Calculated properties

DFT-LDA predicts that L12 Mn3Ge in Pm-3m, cubic (biaxially strained by +2% in the (001) plane) has a net spin moment of 1.2 μ_B/atom. Measurements on unstrained Mn3Ge (D0_22, I4/mmm) find a saturation moment per atom of 0.23 μB (298 K, composition Mn3.4Ge).